Task: estimate the DFT-LDA result for triclinic Cs₃Y₃Zn₃BiSe₈ (space group P1) (near configuration) (remark: doubtful: it includes the strain energy of another functional's geometry).
Answer: pairwise interaction energy ΔE_int (positive = repulsive) -1.117 eV